Calculations on Mo2AsP (Imm2) with PBEsol (remark: without LO-TO splitting) yield a highest phonon wavenumber at q = 0 (without LO–TO splitting) of 414 cm⁻¹.